Relaxed structures from a DFT study of these cases:
- C on O's site with added H near the interface of amorphous SiO2 on amorphous InGaZnO4
- C on O's site near the interface of amorphous SiO2 on amorphous InGaZnO4

They can include metastable forms and reference structures, such as a clean host or a free molecule. Learned potentials proposed many of the starting structures, and made any amorphous part.

A periodic cell (CGa20HIn20O149Si35Zn20, charge +3), relaxed in r2SCAN:
246
Lattice="11 0 0 0 11 0 0 0 26.3236" pbc="T T T"
Si 9.331 10.096 0.13
O 4.729 10.262 0.111
O 7.638 9.961 0.212
O 6.736 1.884 0.433
O 9.789 0.547 0.543
Zn 0.454 5.779 0.535
O 1.553 7.463 0.507
Zn 8.855 2.143 0.557
O 4.659 3.73 0.595
Ga 6.279 0.146 0.724
O 2.153 2.493 0.734
O 2.068 10.387 0.826
In 5.388 5.79 0.872
O 9.547 6.019 0.967
O 6.578 7.493 1.157
O 10.015 9.027 1.181
In 8.587 7.573 1.799
Ga 0.916 8.733 1.843
Zn 3.02 3.855 1.946
O 9.083 3.249 2.136
In 1.886 0.995 2.177
O 1.086 4.731 2.171
O 6.039 10.786 2.499
Zn 4.617 9.369 2.632
O 4.294 5.411 2.659
Ga 10.715 3.611 2.826
O 2.741 8.449 2.812
O 0.022 7.505 3.093
O 5.998 2.83 3.171
O 0.722 10.23 3.178
Zn 7.856 2.483 3.347
O 3.499 10.936 3.334
O 0.502 2.04 3.367
O 3.174 2.545 3.467
O 8.148 8.515 3.609
Ga 5.536 4.503 3.742
Zn 3.682 6.981 3.702
Zn 0.833 5.911 3.801
Zn 7.447 10.282 3.779
O 7 5.612 3.89
In 5.039 1.19 4.004
O 8.545 0.855 4.141
Ga 2.269 9.804 4.112
O 5.127 8.23 4.27
O 10.375 4.551 4.467
In 10.623 0.593 4.601
In 9.947 8.193 4.728
Zn 6.853 7.411 4.753
O 2.405 6.144 4.955
Ga 2.529 2.16 5.149
In 8.395 4.907 5.314
O 6.243 10.883 5.28
O 4.76 4.559 5.426
O 1.691 0.539 5.457
O 7.293 3.124 5.58
O 2.636 9.039 5.71
O 8.606 6.923 5.825
O 10.064 9.942 5.756
Zn 5.088 9.352 5.943
O 4.219 1.802 5.958
O 0.195 7.142 6.13
Zn 10.838 3.642 6.219
Ga 3.134 4.908 6.236
In 7.926 1.157 6.251
O 10.087 1.848 6.259
O 1.836 3.515 6.286
Ga 1.951 7.497 6.404
Ga 5.636 3.405 6.652
O 6.214 7.985 6.951
O 9.456 4.763 7.27
In 2.053 10.498 7.277
O 3.17 6.419 7.396
Ga 9.929 6.65 7.412
O 6.162 1.78 7.569
O 6.521 4.855 7.621
O 4.268 10.047 7.637
Ga 4.569 0.879 7.734
Zn 5.321 6.451 7.75
Zn 9.926 9.887 7.671
O 3.969 3.886 7.833
O 7.918 10.65 7.86
Ga 7.449 8.808 8.037
Zn 10.43 1.677 8.249
O 1.658 8.639 8.204
O 9.183 8.15 8.269
O 2.815 1.236 8.399
O 8.577 2.217 8.426
Ga 2.401 3.042 8.442
O 0.317 10.966 8.429
Ga 7.939 3.984 8.528
O 0.382 6.138 8.705
O 0.579 3.228 8.819
Ga 7.089 1.152 9.178
In 2.216 6.996 9.303
Ga 10.718 4.69 9.595
O 4.489 7.114 9.56
O 5.161 0.572 9.683
Zn 4.963 4.11 9.693
O 6.676 3.175 9.823
O 8.868 5.011 9.826
O 6.837 8.893 9.792
In 4.818 9.433 9.86
Zn 0.941 9.644 9.966
O 3.161 3.213 10.262
C 4.918 6.009 10.414
O 7.738 0.555 10.825
In 3.28 1.142 10.782
O 2.939 10.069 10.761
O 10.364 10.286 10.893
O 6.163 6.354 11.115
O 1.504 7.949 11.065
In 8.393 9.535 11.091
H 4.158 5.959 11.21
O 0.404 4.95 11.317
Ga 8.025 5.833 11.261
O 9.712 2.524 11.368
In 7.654 2.553 11.594
Zn 1.857 3.679 11.608
Ga 10.569 0.94 11.738
O 8.934 7.36 11.717
O 1.302 1.684 11.822
O 4.851 8.559 12.2
O 5.77 2.608 12.437
In 0.368 6.848 12.416
Zn 10.123 3.965 12.635
O 7.907 4.525 12.566
Ga 5.405 6.86 12.754
In 2.754 9.011 12.755
O 3.603 1.122 12.914
O 7.681 9.464 13.173
O 4.633 5.352 13.347
O 2.379 6.771 13.323
O 9.947 0.151 13.375
O 6 0.241 13.542
Si 5.053 1.566 13.491
O 2.345 4.053 13.454
Zn 8.751 7.907 13.645
O 10.628 8.479 13.616
O 10.286 5.635 13.715
Ga 5.798 9.421 13.658
O 1.431 10.374 13.723
Zn 7.974 0.292 13.969
In 1.833 1.888 13.981
Si 3.089 5.413 13.964
O 10.794 2.75 14.057
Si 10.895 10.006 14.103
O 8.139 2.23 14.206
In 6.408 3.817 14.2
O 6.394 7.487 14.223
O 4.099 9.279 14.55
O 5.019 2.405 14.839
Si 9.513 2.638 15.042
Si 9.8 5.572 15.254
O 8.604 6.756 15.324
O 9.142 4.136 15.579
O 6.475 5.183 15.635
O 3.257 5.585 15.552
Si 6.946 6.673 15.589
O 10.379 10.092 15.651
O 2.054 2.063 15.95
Si 4.047 9.757 16.133
O 9.823 1.614 16.24
O 0.022 5.855 16.223
O 5.446 10.576 16.238
O 7.935 10.879 16.387
O 2.735 10.603 16.466
Si 9.553 0.069 16.654
O 6.533 7.506 16.881
Si 2.442 1.072 17.143
O 4.377 3.758 17.098
Si 3.523 5.107 17.082
Si 6.541 0.224 17.235
O 4.144 8.535 17.158
O 6.302 1.815 17.38
O 2.043 4.954 17.734
Si 0.547 5.572 17.732
O 4.435 6.147 17.934
Si 5.212 7.547 17.863
O 3.779 1.435 17.998
Si 4.955 2.546 17.973
O 1.242 0.987 18.212
O 9.934 10.779 18.174
O 0.552 7.047 18.383
O 10.517 4.584 18.494
O 6.521 10.539 18.692
Si 10.91 0.745 19.072
O 10.036 2.091 19.285
O 5.797 8.089 19.271
O 5.369 3.096 19.438
O 2.624 8.116 19.66
Si 10.305 3.602 19.771
Si 1.173 7.409 19.818
Si 5.915 9.61 19.882
O 4.386 9.972 20.29
O 3.123 4.005 20.406
O 0.284 0.064 20.471
O 1.359 6.039 20.639
O 0.199 8.431 20.593
O 0.648 3.529 20.651
Si 4.701 3.868 20.683
O 9.093 4.148 20.715
O 5.244 5.389 20.867
Si 3.368 8.871 20.895
Si 1.783 4.558 21.096
O 6.767 9.763 21.234
Si 0.646 9.783 21.378
O 2.23 9.666 21.725
O 4.101 7.715 21.782
O 4.949 3.038 22.044
Si 5.03 6.426 22.093
Si 8.822 3.981 22.302
O 6.511 6.949 22.444
O 7.527 3.069 22.564
O 1.95 4.631 22.695
O 6.08 0.838 22.809
O 10.86 9.885 22.764
Si 6.77 10.376 22.76
O 8.931 8.062 22.881
Si 6.101 2.43 22.994
O 10.169 3.41 22.989
O 8.574 5.42 23.087
O 8.343 10.625 23.101
O 4.378 5.576 23.345
Si 7.882 6.904 23.252
Si 9.458 9.512 23.427
O 6.087 9.397 23.832
Si 2.933 5.034 23.893
O 5.759 2.828 24.535
Si 10.584 3.407 24.557
O 2.335 6.321 24.703
O 0.751 2.321 24.815
O 2.987 3.688 24.821
O 7.59 6.949 24.863
O 9.716 9.474 25.016
O 2.819 9.071 25.07
O 2.995 0.899 25.163
O 10.912 4.894 25.167
O 9.138 3.136 25.294
Si 2.255 2.354 25.43
In 8.713 5.238 25.592
In 6.165 8.454 25.61
Si 2.739 7.55 25.676
Si 3.134 10.443 25.907
Si 5.954 3.189 26.093
O 4.295 7.26 26.146
O 6.879 4.537 26.296

A periodic cell (CGa20HIn20O149Si35Zn20, charge +4, net moment 1 μB), relaxed in r2SCAN:
246
Lattice="11 0 0 0 11 0 0 0 26.3236" pbc="T T T"
O 6.94 4.532 0.065
Si 9.342 10.088 0.076
O 7.652 10.008 0.223
O 4.645 10.28 0.212
Zn 8.886 2.085 0.325
O 9.872 0.536 0.414
O 6.725 1.904 0.423
Zn 0.536 5.794 0.384
O 4.654 3.797 0.526
O 1.609 7.473 0.532
O 2.058 2.506 0.588
Ga 6.245 0.157 0.67
O 1.991 10.367 0.755
In 5.485 5.807 0.968
O 9.659 5.995 0.969
O 6.761 7.45 1.141
O 10.051 9.052 1.133
Zn 3.001 3.898 1.753
Ga 0.901 8.819 1.788
O 9.134 3.229 1.884
In 8.757 7.563 1.853
In 1.768 1.041 2.037
O 1.087 4.779 2.082
Zn 4.459 9.517 2.488
O 5.973 10.896 2.462
Ga 10.66 3.713 2.706
O 4.26 5.47 2.661
O 2.604 8.547 2.841
Zn 7.779 2.576 2.974
O 10.885 7.608 3.112
O 0.611 10.383 3.062
O 3.127 2.569 3.185
O 5.97 2.979 3.187
O 3.399 10.995 3.292
O 0.511 2.201 3.378
Zn 0.743 5.978 3.638
Zn 3.614 7.067 3.59
O 8.133 8.67 3.55
Zn 7.41 10.44 3.703
Ga 5.447 4.597 3.843
O 6.941 5.685 3.765
In 4.922 1.324 3.853
O 8.441 1.072 4.027
Ga 2.111 9.963 4.102
O 5.052 8.352 4.17
O 10.194 4.673 4.315
In 10.475 0.72 4.496
Zn 6.782 7.509 4.469
Ga 2.245 2.33 4.8
O 2.319 6.188 4.824
In 9.846 8.289 4.8
O 6.205 0.112 5.21
O 1.553 0.659 5.29
In 8.284 5.041 5.271
O 4.698 4.836 5.533
O 3.991 2.081 5.645
O 7.086 3.397 5.745
O 2.027 9.121 5.698
O 9.981 10.089 5.738
O 8.383 7.062 5.803
Zn 5.199 9.484 5.784
O 1.602 3.687 5.892
Zn 10.683 3.773 6.092
Ga 1.812 7.413 6.141
In 7.749 1.417 6.172
O 9.937 1.985 6.179
Ga 2.958 4.904 6.222
O 0.025 7.155 6.198
Ga 5.5 3.683 6.837
O 5.891 8.152 7.126
O 4 10.31 7.079
In 1.586 10.66 7.135
Ga 4.239 1.118 7.199
O 9.295 4.861 7.279
O 2.911 6.516 7.373
Ga 9.765 6.71 7.479
O 5.835 1.923 7.576
Zn 9.592 10.098 7.635
O 3.658 3.986 7.777
Zn 5.074 6.541 7.836
O 7.599 10.651 7.822
O 6.321 5.013 7.922
Ga 7.281 8.795 8.079
O 2.654 1.257 8.2
Zn 10.255 1.85 8.192
O 9.055 8.268 8.23
O 8.332 2.238 8.278
O 0.006 0.091 8.419
Ga 7.792 4.024 8.595
O 1.92 9.055 8.561
Ga 2.385 2.998 8.666
O 0.546 3.295 8.84
O 0.157 6.274 8.818
Ga 6.803 1.043 9.064
In 3.95 9.664 9.094
In 2.027 7.087 9.278
O 4.276 7.534 9.518
O 5.007 0.38 9.649
Ga 10.671 4.725 9.657
O 6.671 3.106 9.942
O 6.957 8.597 9.934
O 8.819 4.843 9.968
Zn 0.982 9.711 10.187
O 3.193 3.024 10.43
O 7.71 0.45 10.591
Zn 5.045 3.514 10.764
Ga 5.592 7.796 10.804
O 2.825 10.083 10.953
O 1.467 7.847 11.148
In 8.482 9.551 11.056
O 10.427 10.258 11.059
In 3.524 0.99 11.166
H 4.099 5.76 11.271
O 0.416 4.84 11.366
O 6.136 6.066 11.392
O 9.773 2.3 11.549
Ga 8.066 5.587 11.528
In 7.711 2.268 11.593
Zn 1.788 3.538 11.724
O 9.001 7.105 11.833
C 4.975 5.43 11.854
Ga 10.731 0.812 12.026
O 1.433 1.592 12.065
O 5.605 2.06 12.114
O 4.921 8.612 12.243
In 0.306 6.756 12.477
Zn 10.169 3.783 12.722
O 7.898 4.162 12.685
In 2.869 8.817 12.868
O 7.775 9.46 12.999
O 4.801 5.373 13.157
O 3.677 0.93 13.311
O 2.422 6.648 13.349
O 2.564 3.956 13.476
O 10.085 0.012 13.618
Si 5.208 1.405 13.589
Zn 8.663 7.835 13.681
Ga 5.915 9.182 13.733
O 6.123 0.088 13.812
O 10.264 5.438 13.751
O 10.566 8.294 13.76
O 1.504 10.069 13.845
Si 3.231 5.364 13.95
Zn 8.083 0.066 14.163
In 1.992 1.879 14.201
O 10.968 2.665 14.197
Si 10.983 9.777 14.277
O 8.342 2.01 14.382
O 6.82 7.707 14.516
O 4.211 9.121 14.645
O 5.362 2.524 14.695
In 6.997 3.689 14.66
Si 9.72 2.447 15.19
Si 9.922 5.425 15.335
O 3.595 5.496 15.495
O 8.813 6.593 15.595
O 9.212 3.964 15.664
O 6.501 5.295 15.673
Si 7.159 6.728 15.78
O 10.496 9.87 15.836
O 0.279 5.611 16.13
O 2.189 1.992 16.16
Si 4.176 9.624 16.211
O 10.048 1.43 16.371
O 5.539 10.496 16.355
O 8.062 10.775 16.48
O 2.877 10.493 16.567
Si 9.686 10.893 16.794
O 4.553 3.627 17.074
Si 3.771 5.025 17.058
O 6.777 7.438 17.157
O 4.313 8.403 17.235
Si 6.653 0.12 17.327
Si 2.582 0.932 17.297
O 6.433 1.727 17.442
O 2.275 4.922 17.675
Si 0.765 5.49 17.675
Si 5.083 2.462 18.043
O 4.654 6.018 17.984
Si 5.379 7.453 17.997
O 3.921 1.343 18.127
O 0.688 6.995 18.262
O 10.024 10.658 18.329
O 1.386 0.785 18.358
O 10.724 4.51 18.427
O 6.635 10.454 18.788
Si 0.005 0.67 19.169
O 10.172 2.05 19.244
O 5.846 8.018 19.44
O 5.465 3.088 19.479
O 2.684 8.105 19.616
Si 10.433 3.565 19.717
Si 1.225 7.409 19.726
Si 5.971 9.563 19.978
O 4.435 9.948 20.327
O 3.202 4.075 20.41
O 0.246 8.45 20.48
O 0.295 0.087 20.627
O 0.742 3.513 20.648
O 9.158 4.12 20.564
O 1.362 6.04 20.562
Si 4.768 3.87 20.704
O 5.371 5.362 20.919
Si 3.403 8.832 20.881
Si 1.836 4.595 21.078
O 6.791 9.751 21.338
Si 0.686 9.727 21.395
O 2.265 9.606 21.725
O 4.081 7.652 21.777
O 4.945 3.009 22.059
Si 8.836 3.985 22.144
Si 5.063 6.415 22.109
O 7.546 3.065 22.414
O 6.487 7.032 22.507
O 1.972 4.736 22.677
O 10.184 3.431 22.844
O 8.929 8.055 22.808
O 10.928 9.745 22.802
Si 6.828 10.401 22.837
O 6.138 0.858 22.886
O 8.573 5.422 22.886
Si 6.153 2.456 22.971
O 8.418 10.635 23.116
Si 7.918 6.872 23.184
O 4.425 5.56 23.363
Si 9.484 9.462 23.405
Si 2.986 5.001 23.888
O 6.144 9.475 23.96
Si 10.577 3.418 24.407
O 5.874 2.93 24.506
O 0.726 2.307 24.649
O 3.025 3.587 24.7
O 2.431 6.215 24.841
O 7.691 6.872 24.814
O 9.667 9.365 25.001
O 2.952 0.839 25.088
O 9.113 3.152 25.124
O 10.909 4.883 25.072
O 2.867 9.011 25.055
Si 2.213 2.304 25.296
In 8.755 5.216 25.63
In 6.319 8.375 25.619
Si 2.825 7.518 25.728
Si 3.102 10.409 25.869
Si 5.975 3.238 26.076
O 4.383 7.287 26.235

A periodic cell (CGa20HIn20O149Si35Zn20, charge +4, net moment 1 μB), relaxed in r2SCAN:
246
Lattice="11 0 0 0 11 0 0 0 26.3236" pbc="T T T"
Si 9.373 10.101 0.135
O 7.707 10.066 0.23
O 4.686 10.242 0.194
O 6.727 1.874 0.412
Zn 8.765 2.14 0.537
Zn 0.499 5.723 0.477
O 1.625 7.39 0.536
O 9.934 0.568 0.607
O 4.617 3.69 0.629
Ga 6.249 0.143 0.734
O 1.991 2.396 0.684
O 1.947 10.287 0.758
In 5.422 5.786 0.936
O 9.593 5.98 0.947
O 6.669 7.484 1.135
O 10.064 9.028 1.151
In 0.855 0.845 1.588
In 8.673 7.548 1.803
Zn 2.956 3.643 1.934
Ga 0.994 8.662 1.858
O 9.1 3.219 2.098
O 1.097 4.717 2.146
O 6.088 10.838 2.516
O 4.302 5.52 2.668
Zn 4.587 9.516 2.685
Ga 10.702 3.659 2.818
O 2.714 8.574 2.84
O 10.999 7.497 3.074
O 0.621 10.266 3.147
O 6.038 2.895 3.165
O 0.505 2.052 3.264
O 3.566 0.069 3.407
Zn 7.873 2.544 3.369
O 8.181 8.545 3.578
O 3.4 2.986 3.704
Zn 3.679 7.082 3.666
Ga 5.408 4.509 3.774
Zn 0.862 5.917 3.754
Zn 7.488 10.32 3.777
O 6.955 5.598 3.886
In 5.089 1.276 4.017
O 8.579 0.906 4.133
Ga 2.239 10.047 4.071
O 5.132 8.306 4.273
O 10.367 4.57 4.46
In 10.642 0.675 4.641
Zn 6.844 7.424 4.633
In 9.963 8.243 4.729
O 2.397 6.217 4.927
Ga 2.585 2.236 5.125
In 8.363 4.944 5.308
O 6.296 10.943 5.296
O 1.698 0.654 5.448
O 4.823 4.745 5.543
O 7.289 3.14 5.597
O 2.531 9.156 5.663
O 8.598 6.962 5.808
O 10.056 9.998 5.762
Zn 5.133 9.414 5.935
O 4.267 1.894 6.015
O 0.191 7.201 6.144
Zn 10.843 3.703 6.231
Ga 3.114 4.981 6.194
In 7.933 1.18 6.251
O 10.091 1.91 6.279
O 1.857 3.569 6.343
Ga 1.954 7.575 6.357
Ga 5.641 3.428 6.661
O 6.178 8.019 6.982
O 9.446 4.794 7.26
In 2.048 10.546 7.267
O 3.171 6.487 7.367
Ga 9.912 6.679 7.396
O 6.19 1.817 7.622
Zn 5.333 6.403 7.592
O 4.28 10.101 7.63
Ga 4.576 0.937 7.747
O 6.542 4.848 7.662
Zn 9.918 9.902 7.676
O 3.989 3.939 7.909
O 7.906 10.662 7.885
Ga 7.434 8.807 8.053
O 1.693 8.685 8.23
Zn 10.448 1.701 8.264
O 9.17 8.169 8.281
O 2.806 1.275 8.403
Ga 2.384 3.085 8.405
O 0.315 10.985 8.423
O 8.598 2.231 8.456
Ga 7.968 3.999 8.54
O 0.371 6.154 8.688
O 0.579 3.249 8.844
Ga 7.151 1.118 9.163
In 2.192 6.995 9.277
Ga 10.729 4.717 9.603
O 4.481 6.918 9.607
O 5.147 0.656 9.701
Zn 4.966 3.808 9.675
O 8.892 5.035 9.83
O 6.792 8.89 9.804
In 4.826 9.538 9.825
O 6.737 3.236 9.885
Zn 0.924 9.62 9.951
O 3.153 3.232 10.284
C 4.97 5.995 10.447
O 7.731 0.527 10.827
In 3.223 1.143 10.788
O 2.967 10.056 10.758
O 10.355 10.268 10.884
H 4.237 5.522 11.116
O 6.146 6.288 11.111
O 1.52 7.935 11.066
In 8.382 9.511 11.119
O 0.405 4.958 11.326
Ga 8.06 5.798 11.291
O 9.709 2.503 11.381
In 7.66 2.506 11.639
Zn 1.832 3.67 11.63
Ga 10.562 0.916 11.743
O 8.877 7.369 11.729
O 1.294 1.674 11.814
O 4.87 8.522 12.203
O 5.764 2.613 12.442
In 0.408 6.836 12.447
Zn 10.122 3.952 12.641
O 7.919 4.502 12.586
Ga 5.401 6.844 12.802
In 2.775 8.999 12.755
O 3.594 1.122 12.911
O 7.688 9.455 13.21
O 4.616 5.324 13.31
O 2.393 6.764 13.341
O 9.947 0.131 13.378
O 6.001 0.234 13.51
Si 5.048 1.555 13.484
O 2.33 4.045 13.468
O 10.631 8.462 13.61
O 10.278 5.629 13.71
Zn 8.756 7.888 13.669
Ga 5.806 9.415 13.66
O 1.437 10.357 13.709
Zn 7.97 0.261 14.044
In 1.835 1.871 13.994
Si 3.091 5.395 13.975
O 10.802 2.733 14.053
Si 10.903 9.989 14.1
O 8.146 2.207 14.215
In 6.436 3.771 14.244
O 6.413 7.459 14.233
O 4.116 9.262 14.55
O 5.026 2.372 14.845
Si 9.529 2.619 15.048
Si 9.812 5.555 15.258
O 8.615 6.734 15.343
O 9.15 4.118 15.576
O 6.471 5.166 15.643
O 3.295 5.57 15.554
Si 6.959 6.651 15.607
O 10.394 10.071 15.65
O 2.075 2.062 15.953
Si 4.066 9.743 16.137
O 9.844 1.593 16.238
O 0.049 5.831 16.207
O 5.471 10.557 16.232
O 7.951 10.868 16.38
O 2.755 10.596 16.451
Si 9.574 0.048 16.658
O 6.545 7.492 16.89
Si 2.459 1.06 17.141
O 4.398 3.741 17.102
Si 3.544 5.09 17.09
Si 6.556 0.206 17.243
O 4.161 8.525 17.166
O 6.317 1.797 17.389
O 2.059 4.938 17.728
Si 0.565 5.556 17.724
O 4.451 6.132 17.943
Si 5.224 7.534 17.875
O 3.794 1.416 18
Si 4.968 2.528 17.983
O 1.251 0.971 18.195
O 9.948 10.76 18.178
O 0.566 7.031 18.372
O 10.528 4.57 18.476
O 6.537 10.517 18.698
Si 10.925 0.737 19.066
O 10.046 2.079 19.268
O 5.814 8.071 19.283
O 5.37 3.08 19.45
O 2.635 8.08 19.663
Si 10.31 3.59 19.755
Si 1.171 7.399 19.812
Si 5.922 9.594 19.892
O 4.389 9.949 20.283
O 3.13 4.053 20.393
O 0.317 0.073 20.466
O 0.651 3.522 20.64
O 0.201 8.444 20.565
Si 4.701 3.866 20.686
O 9.081 4.129 20.683
O 1.322 6.039 20.659
O 5.292 5.368 20.89
Si 3.379 8.842 20.893
Si 1.776 4.56 21.092
O 6.753 9.751 21.259
Si 0.666 9.782 21.36
O 2.243 9.64 21.723
O 4.114 7.692 21.788
O 4.903 3.019 22.047
Si 5.048 6.407 22.107
Si 8.798 3.976 22.266
O 6.513 6.958 22.49
O 7.48 3.104 22.555
O 1.947 4.604 22.694
O 10.876 9.894 22.744
O 6.075 0.842 22.822
Si 6.775 10.386 22.773
O 8.943 8.082 22.908
Si 6.069 2.436 22.994
O 10.131 3.368 22.951
O 8.601 5.423 23.052
O 8.353 10.649 23.081
O 4.382 5.544 23.346
Si 7.911 6.899 23.252
Si 9.474 9.545 23.407
Si 2.942 4.987 23.887
O 6.12 9.431 23.891
O 5.723 2.831 24.539
Si 10.562 3.352 24.508
O 0.724 2.246 24.737
O 2.354 6.255 24.735
O 2.974 3.626 24.808
O 7.644 6.924 24.87
O 9.764 9.584 24.998
O 10.902 4.825 25.139
O 2.865 9.009 25.074
O 2.967 0.838 25.163
O 9.125 3.074 25.269
Si 2.22 2.299 25.38
In 8.71 5.194 25.597
In 6.205 8.407 25.613
Si 2.794 7.489 25.685
Si 3.114 10.39 25.919
Si 5.906 3.181 26.1
O 4.358 7.214 26.131
O 6.854 4.515 26.307

A periodic cell (CGa20HIn20O149Si35Zn20, charge +4, net moment 1 μB), relaxed in r2SCAN:
246
Lattice="11 0 0 0 11 0 0 0 26.3236" pbc="T T T"
O 6.785 4.613 0.039
O 4.698 10.343 0.095
Si 9.327 10.229 0.152
O 7.661 10.186 0.256
O 6.659 1.98 0.536
Zn 0.389 5.869 0.482
O 1.583 7.514 0.541
O 9.899 0.688 0.632
Zn 8.708 2.248 0.655
O 4.551 3.796 0.684
O 1.921 10.388 0.714
Ga 6.196 0.24 0.794
O 2.056 2.48 0.757
In 5.34 5.881 0.929
O 9.46 6.169 0.909
O 10.003 9.161 1.187
O 6.412 7.789 1.279
In 0.846 0.943 1.572
In 8.554 7.704 1.799
Ga 0.979 8.819 1.826
Zn 2.895 3.806 2.021
O 0.975 4.794 2.068
O 9 3.342 2.2
Zn 5.154 8.999 2.476
O 6.036 10.776 2.563
O 4.386 5.637 2.739
O 3.058 8.814 2.694
Ga 10.653 3.704 2.856
O 0.074 7.653 3.063
O 0.77 10.331 3.117
O 0.47 2.098 3.254
O 5.872 2.914 3.253
Zn 7.785 2.67 3.502
O 3.326 0.737 3.612
O 8.187 8.552 3.63
Zn 0.796 5.992 3.654
Zn 3.695 7.233 3.675
Zn 7.607 10.349 3.812
Ga 5.503 4.617 3.856
O 7.048 5.643 3.938
Ga 2.469 10.122 3.935
O 2.941 3.65 3.991
O 8.579 0.98 4.105
In 5.276 1.15 4.152
O 5.244 8.282 4.346
O 10.406 4.652 4.473
In 10.659 0.687 4.647
O 2.336 6.399 4.756
In 10.007 8.26 4.765
Ga 2.642 2.081 4.893
Zn 6.921 7.428 4.873
O 6.413 10.873 5.349
In 8.411 4.958 5.393
O 1.593 0.744 5.575
O 7.303 3.15 5.571
O 4.859 4.816 5.624
Ga 3 4.881 5.58
O 2.579 9.199 5.552
O 9.906 10.054 5.745
O 8.65 6.991 5.867
O 4.27 1.988 5.987
Zn 5.168 9.408 5.984
O 10.124 1.957 6.247
Zn 10.901 3.726 6.215
O 0.226 7.268 6.181
In 8.015 1.198 6.312
O 1.874 3.615 6.388
Ga 2.021 7.604 6.363
Ga 5.627 3.454 6.762
O 6.169 7.951 6.987
O 3.113 6.276 7.217
In 2.038 10.562 7.235
O 9.504 4.793 7.26
Ga 9.99 6.681 7.462
O 4.248 10.258 7.516
O 6.227 1.757 7.577
Zn 5.135 6.356 7.569
O 6.58 4.813 7.73
Zn 9.842 9.904 7.694
Ga 4.527 1.1 7.82
O 7.846 10.543 7.955
Ga 2.413 3.148 8.123
O 1.807 8.653 8.127
Ga 7.404 8.685 8.128
Zn 10.556 1.707 8.258
O 8.662 2.143 8.339
O 4.183 3.669 8.27
O 9.17 8.138 8.358
O 0.302 10.929 8.385
O 2.762 1.346 8.508
Ga 8.047 3.934 8.565
O 0.395 6.149 8.715
O 0.73 3.222 8.917
Ga 7.171 1.122 9.16
In 2.26 6.941 9.225
O 4.333 7.415 9.38
Ga 10.835 4.675 9.635
In 4.611 9.568 9.57
O 5.06 0.651 9.723
O 6.881 3.009 9.873
Zn 5.322 4.106 9.872
O 9.021 4.859 9.857
O 6.672 8.676 9.899
Zn 0.991 9.557 9.946
O 6.425 5.731 10.623
O 2.847 10.031 10.712
O 7.756 0.411 10.754
Ga 5.508 7.243 10.838
In 3.23 1.045 10.853
O 10.442 10.216 10.874
O 3.672 4.492 10.97
O 1.516 7.841 11.049
In 8.475 9.438 11.06
O 9.822 2.391 11.343
Ga 8.124 5.628 11.315
O 0.46 4.928 11.354
H 3.152 6.368 11.632
O 1.424 1.763 11.743
In 7.781 2.342 11.674
Zn 1.919 3.724 11.712
O 8.976 7.22 11.716
Ga 10.679 0.843 11.761
C 3.897 5.58 11.764
O 4.857 8.515 12.014
In 0.226 6.858 12.392
O 5.888 2.477 12.472
Zn 10.188 3.873 12.632
O 8.078 4.306 12.607
In 2.762 8.839 12.775
O 3.63 1.175 12.947
O 4.293 5.406 13.036
O 7.713 9.405 13.002
O 9.973 0.086 13.359
O 5.952 0.037 13.542
Si 5.141 1.445 13.521
O 2.127 6.815 13.546
O 2.2 4.072 13.624
O 10.502 8.417 13.633
Ga 5.814 9.135 13.551
O 1.419 10.256 13.644
O 10.295 5.535 13.719
Zn 8.609 7.799 13.68
Zn 7.925 0.094 13.994
O 10.852 2.615 14.038
In 1.916 1.915 14.064
Si 2.92 5.472 14.064
Si 10.889 9.921 14.091
O 8.209 2.025 14.192
In 6.652 3.632 14.29
O 6.588 7.613 14.347
O 4.097 9.17 14.488
O 5.171 2.281 14.875
Si 9.574 2.489 15.021
Si 9.795 5.443 15.246
O 8.625 6.593 15.408
O 9.107 3.986 15.502
O 6.338 5.183 15.455
O 3.399 5.565 15.577
Si 6.947 6.631 15.593
O 10.41 10.033 15.654
O 2.09 1.978 16.028
Si 4.082 9.646 16.077
O 0.042 5.646 16.208
O 5.444 10.519 16.221
O 9.877 1.534 16.266
O 7.946 10.821 16.361
O 2.774 10.492 16.468
Si 9.568 10.988 16.657
O 6.599 7.279 17.014
O 4.401 3.676 17.13
Si 3.564 5.037 17.117
O 4.228 8.413 17.089
Si 6.541 0.154 17.212
Si 2.474 0.941 17.186
O 6.317 1.744 17.426
O 2.062 4.865 17.713
Si 0.564 5.478 17.725
Si 5.241 7.442 17.896
O 3.799 1.335 18.046
Si 4.961 2.46 18.015
O 4.417 6.067 18.031
O 1.258 0.852 18.242
O 9.911 10.726 18.193
O 0.568 6.979 18.323
O 10.53 4.543 18.548
O 6.537 10.452 18.663
Si 10.896 0.692 19.078
O 10.051 2.058 19.299
O 5.763 8.039 19.316
O 5.338 3.024 19.495
O 2.603 8.097 19.612
Si 10.287 3.564 19.815
Si 1.158 7.378 19.761
Si 5.894 9.578 19.864
O 4.365 9.957 20.265
O 3.089 3.988 20.429
O 0.228 0.037 20.502
O 0.176 8.399 20.538
O 1.34 6.024 20.614
O 0.605 3.51 20.736
Si 4.663 3.834 20.709
O 9.055 4.119 20.752
Si 3.344 8.849 20.848
O 5.235 5.347 20.901
Si 1.75 4.555 21.109
O 6.733 9.802 21.224
Si 0.624 9.734 21.352
O 2.207 9.629 21.693
O 4.062 7.695 21.755
O 4.868 3.045 22.111
Si 5 6.423 22.083
Si 8.759 4.018 22.335
O 6.471 6.975 22.45
O 7.443 3.154 22.643
O 1.915 4.667 22.712
Si 6.767 10.434 22.728
O 10.866 9.811 22.762
O 6.068 0.884 22.867
O 10.086 3.425 23.044
O 8.88 8.102 23.013
O 8.349 10.683 23.038
Si 6.034 2.474 23.058
O 8.522 5.465 23.157
Si 7.805 6.951 23.308
O 4.349 5.613 23.371
Si 9.444 9.576 23.428
O 6.109 9.443 23.811
Si 2.9 5.081 23.897
O 5.686 2.86 24.617
Si 10.514 3.437 24.597
O 2.288 6.36 24.721
O 0.692 2.359 24.869
O 2.942 3.746 24.855
O 7.46 6.991 24.924
O 9.721 9.704 25.021
O 2.846 9.106 25.052
O 2.948 0.956 25.166
O 10.825 4.938 25.175
Si 2.218 2.415 25.442
O 9.084 3.155 25.37
In 8.629 5.27 25.585
In 6.063 8.55 25.58
Si 2.731 7.592 25.666
Si 3.099 10.494 25.888
O 4.293 7.293 26.114
Si 5.842 3.263 26.168
